DFT results

Within sX-LDA, Rb2O (R-3m) is found to have a calculated band gap of 0.87 eV.